Simulation summary

r²SCAN+D3(BJ) predicts that a tetragonal Cd₅Se₄Te(100) slab [I-4] (4.9 Å thin film) has a surface energy of 0.6 J/m2. r²SCAN gives trigonal Fe₃Co₂Pt [P-3m1] a formation energy from the elements of -0.2 eV/atom. HISS predicts that a tetragonal Sc₃ZnAl₂(101) slab [P4/mmm] (12.5 Å thin film) has a density of electronic states g(E) within roughly 0.2 eV on either side of the Fermi level of 0.510 states/eV per atom. r²SCAN gives a tetragonal CaIr₂Zn₄(101) slab [I4/mmm] (12.3 Å thin film) an average nearest-neighbor distance of 2.540 Å, a separation of the film's two opposite outermost atomic planes of 10.94 Å and a shortest interatomic distance of 2.460 Å. r²SCAN+D3(BJ)+SOC gives S substituting for O (site 3 of 7) in SrHgAs2O7 [P-1] (3.57% S) a computed largest Eg near the Fermi energy of 1.785 eV and a computed HOMO-LUMO gap of 1.785 eV. r²SCAN gives the (10-10) surface of LiCl [P63/mmc] (12.3 Å film) a surface energy of 0.3 J/m2. SCAN+rVV10 gives monoclinic PdFe₆ [C2/m] a net spin moment of 2.4 μB/atom. PBEsol predicts that a neutral vacant N site (3-fold site) in orthorhombic HPN₂ [P2₁2₁2₁] (32-atom supercell, referenced to the pure elements) has an E_f of 3.2 eV. r²SCAN+rVV10 predicts that a sheet of rhombohedral HfS₂ (hafnium(IV) sulfide) [R-3m] (1-layer slab) has an ionization potential of 6.7 eV. r²SCAN+D4+SOC predicts that a tetragonal Ag₃Te(100) slab [I4/mmm] (10.7 Å thin film) (remark: doubtful: it includes the strain energy of another functional's geometry) has a surface energy of 0.7 J/m2. r²SCAN gives a Pb-for-Na substitution (6-fold site) in monoclinic Na₂ZnGe₂S₆ [Cc] (1 in every 8 substituted) a unit-cell parameter a of 7.340 Å, a b lattice parameter of 12.43 Å, a c-axis length of 11.51 Å, an average distance from the dopant site to its 6 nearest neighbors of 3.041 Å and a lattice volume change on a per-atom basis of 0.606 %. WC gives tetragonal Sc₄PdIn₃ [P4/mmm] a formation energy from the elements of -0.6 eV/atom.